{"formula": "Sr3Sc4O9", "sg": "R3", "case": "Sn substituting for Sc (site 2 of 4), 1 in 8", "xc": "PBEsol", "remark": "doubtful", "total spin moment m_s of the cell [μ_B]": 0.125, "max. atomic spin moment m_s [μ_B]": 0.023}